Calculated properties

We ran r2SCAN meta-GGA on Ba3Sn4 (space group #136) and found that its atomic volume is 37.9 Å^3/atom.

We ran r²SCAN+U shifted to the HSE06 gap on B2Li4O6V (space group #58) and found that its refractive index n along [100] at λ = 589 nm is 1.71, its refractive index nb at 589 nm is 1.70 and its refractive index for 589 nm light polarised parallel to the c-axis is 1.64.